Calculated properties

ZnMgO2 (Pmc21, orthorhombic), Bi_Mg, ordered alloy by HSE06 → d_NN(Bi–O) at q = +1 2.18 angstrom, displacement of Bi from the lattice site in charge state +1 0.05 angstrom
tetragonal barium titanate, Bi_Ba by r²SCAN (remark: the perfect host is probably unstable at 0 K) → d_NN(Bi–O) at q = +1 2.26 angstrom, displacement of Bi from the lattice site in charge state +1 0.57 angstrom